Simulation summary

We ran scalar-relativistic ωB97M-V on a pair of neutral B and Ga atoms in vacuum (lowest state found, referenced to the free atoms) (remark: not checked against measurements) and found that its interaction energy at a separation of 0.8 Å is 67.72 eV, its interaction energy at a separation of 0.9 Å is 43.56 eV, its interaction energy at a separation of 1 Å is 28.60 eV, its interaction energy at a separation of 1.1 Å is 18.81 eV, its interaction energy at a separation of 1.2 Å is 11.96 eV and its interaction energy at a separation of 1.3 Å is 7.159 eV.
When a pair of neutral Ge and Tl atoms in vacuum (lowest state found, referenced to the free atoms) is calculated with scalar-relativistic Hartree-Fock (remark: not checked against measurements; lacks spin-orbit coupling, which matters here), the interaction energy at a separation of 1.8 Å is 7.198 eV, the interaction energy at a separation of 2 Å is 2.500 eV, the interaction energy at a separation of 2.2 Å is 0.253 eV and the interaction energy at a separation of 2.4 Å is -0.788 eV.
We ran scalar-relativistic Hartree-Fock on a pair of neutral P and Ba atoms in vacuum (lowest state found, referenced to the free atoms) (remark: not checked against measurements) and found that its interaction energy at a separation of 2 Å is 3.591 eV, its interaction energy at a separation of 2.2 Å is 1.351 eV and its interaction energy at a separation of 2.4 Å is 0.350 eV.
We ran scalar-relativistic ωB97M-V on a pair of neutral Be and Au atoms in vacuum (lowest state found, referenced to the free atoms) (remark: not checked against measurements) and found that its interaction energy at a separation of 0.15 Å is 9144.9 eV, its interaction energy at a separation of 0.2 Å is 5057.5 eV, its interaction energy at a separation of 0.25 Å is 3109.6 eV, its interaction energy at a separation of 0.3 Å is 2048.6 eV, its interaction energy at a separation of 0.35 Å is 1399.2 eV and its interaction energy at a separation of 0.4 Å is 979.2 eV.
We ran scalar-relativistic CCSD(T) on a pair of neutral Sr and W atoms in vacuum (lowest state found, referenced to the free atoms) (remark: not checked against measurements) and found that its interaction energy at a separation of 0.6 Å is 1715.5 eV, its interaction energy at a separation of 0.7 Å is 974.4 eV, its interaction energy at a separation of 0.8 Å is 586.3 eV, its interaction energy at a separation of 0.9 Å is 363.0 eV and its interaction energy at a separation of 1 Å is 228.2 eV.
We ran scalar-relativistic Hartree-Fock on an isolated pair of neutral Cl and Cr atoms (lowest electronic state found, relative to the separate atoms) (remark: not checked against measurements) and found that its interaction energy at a separation of 0.5 Å is 849.5 eV, its interaction energy at a separation of 0.6 Å is 502.1 eV, its interaction energy at a separation of 0.7 Å is 304.5 eV, its interaction energy at a separation of 0.8 Å is 182.7 eV, its interaction energy at a separation of 0.9 Å is 113.4 eV and its interaction energy at a separation of 1 Å is 73.64 eV.
When a pair of neutral Rb and Ir atoms in vacuum (lowest state found, referenced to the free atoms) is calculated with scalar-relativistic PBE0 (remark: not checked against measurements), the interaction energy at a separation of 0.8 Å is 607.8 eV, the interaction energy at a separation of 0.9 Å is 371.4 eV and the interaction energy at a separation of 1 Å is 228.5 eV.
When a pair of neutral B and Ni atoms in vacuum (lowest state found, referenced to the free atoms) is calculated with scalar-relativistic CCSD(T) (remark: not checked against measurements), the interaction energy at a separation of 1.4 Å is -1.943 eV.
We ran scalar-relativistic LDA on a pair of neutral Co and Lu atoms in vacuum (lowest state found, referenced to the free atoms) (remark: not checked against measurements) and found that its interaction energy at a separation of 1.3 Å is 18.93 eV, its interaction energy at a separation of 1.4 Å is 8.252 eV, its interaction energy at a separation of 1.5 Å is 2.034 eV, its interaction energy at a separation of 1.6 Å is -1.469 eV, its interaction energy at a separation of 1.8 Å is -4.254 eV and its interaction energy at a separation of 2 Å is -4.596 eV.
We ran scalar-relativistic MP2 on a pair of neutral Sc and Cs atoms in vacuum (lowest state found, referenced to the free atoms) (remark: not checked against measurements) and found that its interaction energy at a separation of 0.4 Å is 3561.8 eV, its interaction energy at a separation of 0.45 Å is 2602.1 eV, its interaction energy at a separation of 0.5 Å is 1931.2 eV, its interaction energy at a separation of 0.6 Å is 1079.8 eV, its interaction energy at a separation of 0.7 Å is 646.1 eV and its interaction energy at a separation of 0.8 Å is 415.5 eV.
We ran scalar-relativistic LDA on a pair of neutral P and Tl atoms in vacuum (lowest state found, referenced to the free atoms) (remark: not checked against measurements) and found that its interaction energy at a separation of 0.25 Å is 11200.6 eV, its interaction energy at a separation of 0.3 Å is 7184.2 eV, its interaction energy at a separation of 0.35 Å is 4846.2 eV, its interaction energy at a separation of 0.4 Å is 3377.9 eV, its interaction energy at a separation of 0.45 Å is 2404.0 eV and its interaction energy at a separation of 0.5 Å is 1747.5 eV.
When a pair of neutral Li and Te atoms in vacuum (lowest state found, referenced to the free atoms) is calculated with scalar-relativistic PBE0 (remark: not checked against measurements), the interaction energy at a separation of 0.8 Å is 85.07 eV, the interaction energy at a separation of 0.9 Å is 54.37 eV, the interaction energy at a separation of 1 Å is 35.85 eV, the interaction energy at a separation of 1.1 Å is 24.27 eV, the interaction energy at a separation of 1.2 Å is 16.64 eV and the interaction energy at a separation of 1.3 Å is 11.31 eV.
When a pair of neutral Fe and Pt atoms in vacuum (lowest state found, referenced to the free atoms) is calculated with scalar-relativistic PBE0 (remark: not checked against measurements), the interaction energy at a separation of 0.7 Å is 731.7 eV, the interaction energy at a separation of 0.8 Å is 413.6 eV and the interaction energy at a separation of 0.9 Å is 242.1 eV.
When an isolated pair of neutral K and I atoms (lowest electronic state found, relative to the separate atoms) is calculated with scalar-relativistic MP2 (remark: not checked against measurements), the interaction energy at a separation of 0.4 Å is 3231.9 eV, the interaction energy at a separation of 0.45 Å is 2358.2 eV, the interaction energy at a separation of 0.5 Å is 1773.9 eV, the interaction energy at a separation of 0.6 Å is 1030.6 eV, the interaction energy at a separation of 0.7 Å is 620.3 eV and the interaction energy at a separation of 0.8 Å is 398.9 eV.
When a pair of neutral Sc and Ga atoms in vacuum (lowest state found, referenced to the free atoms) is calculated with scalar-relativistic ωB97M-V (remark: not checked against measurements), the interaction energy at a separation of 0.2 Å is 11859.7 eV, the interaction energy at a separation of 0.25 Å is 7215.8 eV, the interaction energy at a separation of 0.3 Å is 4661.4 eV, the interaction energy at a separation of 0.35 Å is 3183.6 eV, the interaction energy at a separation of 0.4 Å is 2276.3 eV and the interaction energy at a separation of 0.45 Å is 1645.0 eV.
When a pair of neutral Pd and Lu atoms in vacuum (lowest state found, referenced to the free atoms) is calculated with scalar-relativistic ωB97M-V (remark: not checked against measurements), the interaction energy at a separation of 1.4 Å is 30.84 eV, the interaction energy at a separation of 1.5 Å is 18.06 eV, the interaction energy at a separation of 1.6 Å is 9.976 eV, the interaction energy at a separation of 1.8 Å is 1.734 eV, the interaction energy at a separation of 2 Å is -1.389 eV and the interaction energy at a separation of 2.2 Å is -2.431 eV.
We ran scalar-relativistic Hartree-Fock on an isolated pair of neutral V and Xe atoms (lowest electronic state found, relative to the separate atoms) (remark: not checked against measurements) and found that its interaction energy at a separation of 2.2 Å is 3.433 eV, its interaction energy at a separation of 2.4 Å is 1.977 eV, its interaction energy at a separation of 2.6 Å is 1.260 eV, its interaction energy at a separation of 2.8 Å is 0.907 eV and its interaction energy at a separation of 3 Å is 0.703 eV.
When an isolated pair of neutral V atoms (lowest electronic state found, relative to the separate atoms) is calculated with scalar-relativistic MP2 (remark: not checked against measurements), the interaction energy at a separation of 0.6 Å is 524.4 eV, the interaction energy at a separation of 0.7 Å is 277.7 eV, the interaction energy at a separation of 0.8 Å is 152.1 eV and the interaction energy at a separation of 0.9 Å is 84.38 eV.
When a pair of neutral Fe and Se atoms in vacuum (lowest state found, referenced to the free atoms) is calculated with scalar-relativistic LDA (remark: not checked against measurements), the interaction energy at a separation of 0.25 Å is 9179.0 eV, the interaction energy at a separation of 0.3 Å is 6007.4 eV, the interaction energy at a separation of 0.35 Å is 4085.6 eV, the interaction energy at a separation of 0.4 Å is 2761.0 eV, the interaction energy at a separation of 0.45 Å is 1928.5 eV and the interaction energy at a separation of 0.5 Å is 1393.8 eV.
When an isolated pair of neutral Cu and Rb atoms (lowest electronic state found, relative to the separate atoms) is calculated with scalar-relativistic PBE0 (remark: not checked against measurements), the interaction energy at a separation of 0.25 Å is 10878.2 eV, the interaction energy at a separation of 0.3 Å is 7105.6 eV, the interaction energy at a separation of 0.35 Å is 4712.0 eV, the interaction energy at a separation of 0.4 Å is 3276.1 eV, the interaction energy at a separation of 0.45 Å is 2353.7 eV and the interaction energy at a separation of 0.5 Å is 1713.6 eV.
We ran scalar-relativistic r2SCAN on an isolated pair of neutral F and Lu atoms (lowest electronic state found, relative to the separate atoms) (remark: not checked against measurements) and found that its interaction energy at a separation of 1.1 Å is 30.53 eV, its interaction energy at a separation of 1.2 Å is 16.07 eV, its interaction energy at a separation of 1.3 Å is 6.710 eV, its interaction energy at a separation of 1.4 Å is 0.678 eV, its interaction energy at a separation of 1.5 Å is -3.095 eV and its interaction energy at a separation of 1.6 Å is -5.341 eV.
We ran scalar-relativistic CCSD(T) on a pair of neutral Ru and I atoms in vacuum (lowest state found, referenced to the free atoms) (remark: not checked against measurements) and found that its interaction energy at a separation of 2.4 Å is -2.757 eV.
We ran scalar-relativistic ωB97M-V on a pair of neutral Cu and Pt atoms in vacuum (lowest state found, referenced to the free atoms) (remark: not checked against measurements) and found that its interaction energy at a separation of 0.8 Å is 446.5 eV and its interaction energy at a separation of 0.9 Å is 266.8 eV.
We ran scalar-relativistic PBE0 on a pair of neutral S and Lu atoms in vacuum (lowest state found, referenced to the free atoms) (remark: not checked against measurements) and found that its interaction energy at a separation of 0.25 Å is 10553.3 eV, its interaction energy at a separation of 0.3 Å is 6694.7 eV, its interaction energy at a separation of 0.35 Å is 4469.4 eV, its interaction energy at a separation of 0.4 Å is 3099.5 eV, its interaction energy at a separation of 0.45 Å is 2198.1 eV and its interaction energy at a separation of 0.5 Å is 1578.2 eV.